First-principles data

Crystal, Space group, Method, Remark, Computed onset–gap separation (E_onset − E_gap) [eV], "E_onset (direct absorption, α = 10/μm) [eV]", α at 589 nm (direct transitions only) [per μm], Ideal solar cell efficiency for a 0.5 μm thick absorber with direct absorption only [%]
barium zinc hafnium telluride Ba2ZnHfTe5, No. 36, r2SCAN+rVV10 shifted to the HSE06 gap, -, 0.31, 2.29, 2.0, 19.9
Tl2VTe3O12, R-3m, r2SCAN shifted to the HSE06 gap, -, 0.15, 3.24, 0.00, 7.5
erbium ruthenium oxide Er5Ru2O12, No. 12, r2SCAN shifted to the HSE06 gap, 4f levels left out, 0.14, 2.58, 0.00, 13.1
sodium manganese hafnium telluride Na2MnHf2Te6, No. 12, r2SCAN+rVV10 shifted to the HSE06 gap, -, 0.27, 1.61, 22, 25.2
calcium yttrium silver sulfide CaYAgS3, No. 12, r2SCAN shifted to the HSE06 gap, -, 0.96, 3.51, 0.050, 8.6
CaNTe, P21/c, r2SCAN+rVV10 shifted to the HSE06 gap, -, 0.19, 3.16, 0.00, 10.0
intermetallic Rb3NaPb4, No. 63, r2SCAN shifted to the HSE06 gap, -, 0.36, 1.05, 56, 11.6
C22H28MnN6O10S2, No. 2, r2SCAN+rVV10 shifted to the HSE06 gap, -, 1.71, 4.74, 0.00, 0.5